Computed values

| crystal | symmetry | system | method | remark | result |
|---|---|---|---|---|---|
| AlF6Y | Fm-3m | titanium atom occupying an aluminum lattice site (TiAl) | r2SCAN with HSE06 band edges | - | number of unpaired spins in charge state +1 0.00; number of unpaired spins in charge state 0 1; number of unpaired spins in charge state -1 2 |
| Mg6O8Zr | Fm-3m | aluminum atom occupying a zirconium lattice site (AlZr) | r2SCAN with HSE06 band edges | further charges may be stable; The perfect crystal gains by a distortion that a defect or a carrier set off in another calculation, so it is probably unstable at 0 K, and these numbers are for the undistorted form; Its formation energy is below zero at every Fermi level, so either the crystal takes up this defect in bulk, or a competing phase that would limit it isn't listed | number of unpaired spins in charge state 0 1; number of unpaired spins in charge state -1 0.00 |